DFT results

Formula; Space group; Theory; ΔEf [eV/atom]; experiment
BaSrLaAlO5; Pnma; HSE06 hybrid DFT; -3.1; -
LaSm₂SbO₇; #63; r2SCAN meta-GGA; -3.2; -
Ba₃SnTe₄; #160; HSE06 hybrid DFT; -1.6; -
H₃P₅O₉; #2; r2SCAN meta-GGA; -1.6; -
MoReB₂; #109; r2SCAN meta-GGA; -0.3; -
La2WO6; P212121; r2SCAN meta-GGA; -3.3; La2WO6 (phase not stated): formation enthalpy = -2807 kJ/mol
Sc₅Ag₂Sb; #140; r²SCAN+rVV10; -0.4; -
ScNbO₄; #63; r2SCAN meta-GGA; -3.2; -
Hf4Pt4InSn3; P-43m; r2SCAN meta-GGA; -1.0; -
Y₂Mo₃O₁₂; #15; HSE06 hybrid DFT; -2.5; -
Na₈GdGa₅Ge₆O₂₄(BH₄)₂; #81; PBE0; -1.6; -
NiAlCrO4; Imma; r²SCAN+U; -2.4; -
tetragonal Ni₃P; -; r2SCAN meta-GGA; -0.4; formation enthalpy = -50.2 kcal/mol (298 K)
CsLiO; #64; r²SCAN+rVV10; -1.6; -
TaWMo; #107; r2SCAN meta-GGA; -0.2; -
LuHfO₃Br; #14; r2SCAN meta-GGA; -3.4; -
SiNH; #29; r²SCAN+rVV10; -0.8; -
K₂PaTaO₆; #225; r2SCAN meta-GGA; -3.1; -
VWGaB2; Pmmn; r2SCAN meta-GGA; -0.5; -
Ta₃Ir₄Zn; #10; DFT-LDA; -0.5; -
Ba2LuHfHO5; P4/mmm; r2SCAN meta-GGA; -3.2; -
Co₂NiBe₃; #164; r2SCAN meta-GGA; -0.3; -
PdAl; P213; r2SCAN meta-GGA; -0.9; PdAl (phase not stated): formation enthalpy = -39 kcal/mol (298 K)
NdAgS₂; #166; r²SCAN+rVV10; -1.5; -
BaY₂Sn₂Se; #59; r²SCAN+rVV10; -1.3; -
K₇NdIrTa₇O₂₄; #1; r²SCANh; -2.8; -
Mg2Si2As3P; C2; r²SCANh; -0.5; -
Mg₄B₆O₁₃; #217; HSEsol; -2.8; -
Os₂Be₂AlSiH; #1; r2SCAN meta-GGA; -0.3; -
Lu₂Os; #139; r2SCAN meta-GGA; -0.3; -
Ca₆SnO₈; #225; r²SCANh; -3.0; -
Bi₄Nb₁₀TcTeO₃₆; #1; r2SCAN meta-GGA; -2.4; -